Calculated properties

O-vacancy–F complex near the interface of HfO2 on SiO2 on Si(001) (model 2), distance from interface 1 0.0 Å, within Si, upper (001) face adjoining SiO2 by HSE06 hybrid DFT (remark: one site in one model; shallow levels aren't counted) → stable charge state q for EF = EV (Si) 1 e, thermodynamically stable charge state for EF at the Si CBM -1 e
Cu on Si's site with added H near the interface of SiO2 on Si(001), 3.6 Å into the Si from interface 1 by r2SCAN meta-GGA (remark: one site in one model; shallow levels aren't counted) → stable charge state q for EF = EV (Si) 0.00 e, thermodynamically stable charge state for EF at the Si CBM -1 e
near-interfacial V_Si center in a Si4O5N2-on-Si(001) stack, Si side of interface 1, d = 3.4 Å by HISS (remark: one site in one model; shallow levels aren't counted; a nearby site is lower; a lower state of another sort isn't counted; a broken-symmetry spin state) → stable charge state q for EF = EV (Si) 1 e, thermodynamically stable charge state for EF at the Si CBM -1 e